Within r²SCAN on r²SCAN+rVV10 geometries, an unsupported 8-cation-layer (001) slab cleaved from ferroelectric o-Hf0.5Zr0.5O2 (Pca21) (c-axis bulk polarization, alternating hafnium and zirconium planes, uncovered surfaces, face polarity assigned as cut) (remark: not checked against measurements; the film left that phase as it relaxed, and what it became depends on the search) is found to have a slab energy in excess of the bulk crystal divided by the total area of both surfaces of 1.675 J/m², a ΔE_tot w.r.t. the bulk P21/c phase of 400.9 meV per cation and a vacuum level step across the film (positive-polarization side minus negative-polarization side) of -0.15 eV.

a free-standing (101) film of 16 cation layers cut from polar orthorhombic (Pca21) ZrO2 (polar axis c, bare, faces named by its polarization as cut) was studied in r²SCAN on r²SCAN+rVV10 geometries (remark: not checked against measurements; the film left that phase as it relaxed, and what it became depends on the search), where its slab energy in excess of the bulk crystal divided by the total area of both surfaces equals 1.898 J/m², its ΔE_tot w.r.t. the bulk P21/c phase equals 324.5 meV per cation and its vacuum level step across the film (positive-polarization side minus negative-polarization side) equals 0.00 eV.

Within LDA on r²SCAN+rVV10 geometries, a free-standing (111) film of 5 cation layers cut from polar orthorhombic (Pca21) HfO2 (polar axis c, 1×2 cell, with 3 × (F⁻ added on the positive face and O replaced by F on the negative face) per 90 Å² cell) (remark: not checked against measurements; includes the effect of the field from its faces' net charge) is found to have a surface excess energy per unit area, averaged over the top and bottom surfaces and referenced to the crystal and free HF and H2O at 0 K of 0.834 J/m², an energy with respect to the bulk monoclinic (P21/c) phase and isolated HF and H2O molecules at 0 K of 282.4 meV per cation and an energy change ΔE on adding charges to the faces of the bare film by uptake of HF and loss of H2O (per pair, negative when favoured) of -3.120 eV.

a free-standing (0001) film of 4 cation layers cut from wurtzite (P63mc) AlN (bare, faces named by its polarization as cut) was studied in one-shot HSE06 on r²SCAN+rVV10 orbitals and geometries (remark: not checked against measurements; the film left that phase as it relaxed, and what it became depends on the search), where its slab energy in excess of the bulk crystal divided by the total area of both surfaces equals 2.199 J/m² and its energy above the bulk wurtzite phase (P63mc) equals 571.7 meV per cation.

Within PBEsol on r²SCAN+rVV10 geometries, a freestanding ZnO thin film with (0001) orientation and 7 cation layers derived from the wurtzite structure (P63mc) (no adsorbates) (remark: not checked against measurements; unsure, as the film's gap is nearly or fully closed in r2SCAN+rVV10; includes the effect of the field from its faces' net charge) is found to have a slab energy in excess of the bulk crystal divided by the total area of both surfaces of 1.729 J/m² and an energy above the bulk wurtzite phase (P63mc) of 278.7 meV per cation.

an unsupported orthorhombic TiO2(100) film (α-PbO2 type, Pbcn, 2 cation layers) (Miller indices referred to a 4.5 × 5.5 × 4.9 Å cell, clean surface) was studied in r²SCAN on r²SCAN+rVV10 geometries (remark: not checked against measurements; the film left that phase as it relaxed, and what it became depends on the search), where its slab energy in excess of the bulk crystal divided by the total area of both surfaces equals 1.367 J/m² and its absolute vacuum-level difference between the two surfaces equals 0.00 eV.

Within HSE06 on r²SCAN+rVV10 geometries, a freestanding 4-cation-layer (-201) slab cleaved from bulk C2/m β-Ga2O3 (Miller indices referred to a 12.2 × 3.0 × 5.8 Å cell, clean surface) (remark: not checked against measurements; the film left that phase as it relaxed, and what it became depends on the search) is found to have a slab energy in excess of the bulk crystal divided by the total area of both surfaces of 0.957 J/m², an energy relative to the bulk β (C2/m) phase of 334.9 meV per cation and an absolute vacuum-level difference between the two surfaces of 0.00 eV.

Within LDA on r²SCAN+rVV10 geometries, a free-standing (0001) film of 2 cation layers cut from wurtzite (P63mc) GaN (bare, faces named by its polarization as cut) (remark: not checked against measurements; the film left that phase as it relaxed, and what it became depends on the search) is found to have a slab energy in excess of the bulk crystal divided by the total area of both surfaces of 1.378 J/m², an energy above the bulk wurtzite phase (P63mc) of 755.5 meV per cation and a vacuum level step across the film (positive-polarization side minus negative-polarization side) of 0.00 eV.